| compound | case | method | remark | core-level O 1s binding-energy shift (relative to its element's mean in the defect-free film) [eV] |
|---|---|---|---|---|
| amorphous InGaZnO4 (cooled at 270 K/ps) | O atom (neighbours Ga at 1.82 Å (which has 4 O), Ga at 1.86 Å (4 O), Zn at 1.98 Å (5 O); 3.28 Å from the defect) at an O vacancy (charge 0; the missing O was bonded to 2 In and 2 Zn; nearest metals In at 1.4 Å, Zn at 2.0 Å, Zn at 2.0 Å, Zn at 3.3 Å and Ga at 3.3 Å) | HSE06 ΔSCF on r2SCAN geometries | not checked against measurements; a learned potential made the glass; the structure isn't a minimum in HSE06; includes a lasting rearrangement of the glass | 0.04 |